Calculated properties

crystal & symmetry & case & theory & calculated energy band gap [eV] \\
\hline
HfGeZr2O8 & P-42m & - & PBE0@PBE & 6.57 \\
monoclinic ordered CuAlSe1.5Te0.5 & C2 & uniaxial [100] strain of +1.6%, laterally clamped & PBE & 0.73 \\